According to DD-PBE0 on HSE06 geometries, interstitial H in monoclinic HfO2 in P21/c (charge 0, spin 1/2, about C1 symmetry) (remark: this charge is never the stable one) has a spin population summed over all H atoms of 0.60 electrons, a spin population summed over all Hf atoms of 0.06 electrons and a spin population summed over all O atoms of 0.34 electrons.